DFT results

Zn2NBr [Pna21, no. 33], (100) surface, film thickness 9.3 Å; SOGGA; ionization potential (IP): 5.62 eV
SrCuSF [P4/nmm, no. 129], (100) surface, film thickness 5.8 Å; hybrid DFT (HSE06); ionization potential (IP): 4.15 eV